Q: What does r2SCAN on r2SCAN+rVV10 geometries give for P-substituted 2H-MoS<sub>2</sub> (P63/mmc, 1.56% of S replaced, N_P = 5.8×10²⁰ cm⁻³) (bulk layered material, ordered neutral dopants, lattice constants fixed at pristine r2SCAN+rVV10 values, SOC neglected) (remark: the same calculation in HSE06 missed its lab check)?
A: The conductivity effective mass along c for the undoped host with rigid bands at the same hole concentration is 1.10 m_0 and the rigid-band in-plane (⊥ c) optical effective mass of the undoped host at the same hole density is 0.759 m_0.

Task: estimate the LAK on r2SCAN geometries result for SnO<sub>2</sub> (P42/mnm) doped on the O site at an atomic ratio I/(I+O) of 3.12% (1.7×10²¹ cm⁻³) (neutral dopant array, unrelaxed cell (undoped r2SCAN lattice), site symmetry m, SOC off) (remark: the same calculation in HSE06 missed its lab check; the host is distorted throughout the cell; another form is close in energy, and other methods may prefer it).
Answer: c-axis electron conductivity mass of the pristine host under equivalent rigid-band n-type doping 0.397 m_0 and rigid-band optical mass m*<sub>opt</sub> perpendicular to c of the undoped crystal at matched electron density 0.489 m_0

Task: estimate the r2SCAN meta-GGA result for Zn<sub>2</sub>SnO<sub>4</sub> (P<sub>4122</sub>) with 12.5% Al substitution for Zn (3.1×10²¹ cm⁻³) (charge-neutral periodic doping, site bonded to 6 oxygen atoms, cell fixed to the undoped r2SCAN lattice, no spin-orbit interaction) (remark: the same calculation in HSE06 missed its lab check).
Answer: c-axis electron conductivity mass of the pristine host under equivalent rigid-band n-type doping 0.580 m_0 and rigid-band optical mass m*<sub>opt</sub> perpendicular to c of the undoped crystal at matched electron density 0.596 m_0

Q: What does r2SCAN on r2SCAN+rVV10 geometries give for hexagonal WSe<sub>2</sub> (2H, P63/mmc) with 6.25% Sb occupancy of the Se site (2.0×10²¹ Sb atoms/cm³) (bulk layered material, ordered neutral dopants, lattice constants fixed at pristine r2SCAN+rVV10 values, SOC neglected) (remark: the same calculation in HSE06 missed its lab check)?
A: The conductivity effective mass along c for the undoped host with rigid bands at the same hole concentration is 1.45 m_0 and the rigid-band in-plane (⊥ c) optical effective mass of the undoped host at the same hole density is 0.760 m_0.

Q: What does LAK on r2SCAN geometries give for GaAlAs2 (P-4m2) with Si on 3.12% of the Al sites (3.4×10²⁰ cm⁻³) (ordered alloy, periodic array of neutral dopants, at the undoped r2SCAN lattice, no spin-orbit coupling) (remark: the same calculation in HSE06 missed its lab check)?
A: The c-axis electron conductivity mass of the pristine host under equivalent rigid-band n-type doping is 0.362 m_0 and the rigid-band optical mass m*<sub>opt</sub> perpendicular to c of the undoped crystal at matched electron density is 0.290 m_0.